Simulation summary

HISS run on cubic Li1 Lu1 Ni1 Pb1 (F-43m) finished: electron effective mass m* = 0.46 m_0
r²SCAN run on orthorhombic tellurium(IV) oxide (Ima2), +3% shear strain between [001] and [100] finished: electron effective mass m* = 0.55 m_0
r²SCAN run on triclinic Mg3 N4 Pb1 Sr1 (P1), P1 order with 46% unlike pairs finished: electron effective mass m* = 0.18 m_0
LDA run on triclinic C16H11N3 (P-1), at 1 GPa (remark: doubtful) finished: electron effective mass m* = 5.56 m_0
AK13 run on Ca4Sb2S (I4/mmm) finished: electron effective mass m* = 0.54 m_0
mBJ run on C18H10Cl2O2S2 (P-1), at 4 GPa finished: electron effective mass m* = 4.32 m_0
r²SCAN run on Ag3AuCd2O8 (P-1), -3.6% biaxial strain in the (010) plane (remark: doubtful) finished: electron effective mass m* = 1.26 m_0
GAM run on rhombohedral La2 Mg1 O6 Zr1 (R-3), +1% biaxial strain in the (0001) plane (remark: doubtful) finished: electron effective mass m* = 8.66 m_0
LDA run on rhombohedral Ca1 S1 Se1 Zn1 (R3m) finished: electron effective mass m* = 0.14 m_0
r2SCAN+rVV10 run on Sn4Te3SeH4I4 (R3m) (remark: doubtful: the gap is so narrow that the bands may be inverted) finished: electron effective mass m* = 0.50 m_0
optPBE-vdW run on Cd2GeO4 (Pbam) finished: electron effective mass m* = 0.13 m_0 [experiment: Cd2GeO4 (amorphous): electron mass = 0.33 m_e]
LAK run on monoclinic Al1 La1 O5 Si1 (C2/c) (remark: doubtful) finished: electron effective mass m* = 5.84 m_0
MS2 run on CTe2 (Pa-3) (remark: doubtful: the result may have an error that comes from the set-up or the analysis) finished: electron effective mass m* = 1.99 m_0
rMS-RPBEl run on rhombohedral F3 H3 Mo1 (R3m) (remark: doubtful) finished: electron effective mass m* = 2.53 m_0
HSE06 run on orthorhombic silver tetrathioarsenate (Pmn2_1), -1% biaxial strain in the (100) plane finished: electron effective mass m* = 0.21 m_0
vdW-DF3-opt2 run on triclinic C14H10In2Cl4O4 (P-1) (remark: doubtful) finished: electron effective mass m* = 2.95 m_0
LAK run on Cd5HgS3Te3 (Cm), +0.8% biaxial strain in the (001) plane finished: electron effective mass m* = 0.11 m_0
HISS run on C5H10N10O2 (P-1) (remark: doubtful) finished: electron effective mass m* = 5.12 m_0
LDA run on rhombohedral Cd1 S3 Te1 Zn3 (R3m) finished: electron effective mass m* = 0.14 m_0
r²SCAN run on chalcopyrite zinc silicon diphosphide, -2.4% biaxial strain in the (110) plane finished: electron effective mass m* = 0.34 m_0 [experiment: unstrained ZnSiP2 (I-42d): electron mass = 0.11 m_e (300 K, Hall effect)]
optB88-vdW run on rhombohedral indium trifluoride (R-3c) finished: electron effective mass m* = 0.50 m_0
N12 run on trigonal Be1 Na2 P2 Sn1 (P3m1) finished: electron effective mass m* = 0.44 m_0
LDA run on cubic monocalcium silicate perovskite finished: electron effective mass m* = 0.39 m_0
rSCAN run on tetragonal magnesium dicarbide (P4_2/mnm) finished: electron effective mass m* = 0.43 m_0
r²SCAN run on Cs2K4I5Br (Amm2) finished: electron effective mass m* = 0.37 m_0
rev-vdW-DF2 run on rhombohedral lutetium sesquisulfide (R-3m), +1% biaxial strain in the (0001) plane finished: electron effective mass m* = 0.55 m_0
r2SCAN+D3(BJ) run on hexagonal Ba2 Br6 Sr1 (P-62m) finished: electron effective mass m* = 0.54 m_0
v2-sregTM run on cubic carbon dioxide (Pa-3), at 1.5 GPa finished: electron effective mass m* = 0.71 m_0
r²SCAN run on monoclinic Ni3 P4 Pt1 Ti3 (Cm) finished: electron effective mass m* = 1.69 m_0
r²SCAN run on rhombohedral Cl2 F12 K1 Rb1 (R-3), -2% biaxial strain in the (11-20) plane (remark: doubtful) finished: electron effective mass m* = 3.02 m_0
rVV10 run on tetragonal C1 Cl1 N1 (I4mm), at 1.5 GPa (remark: doubtful: two programs disagree under rVV10) finished: electron effective mass m* = 1.14 m_0
MGGAC run on C10H6Cl2N2S2 (P-1), at 2 GPa finished: electron effective mass m* = 0.95 m_0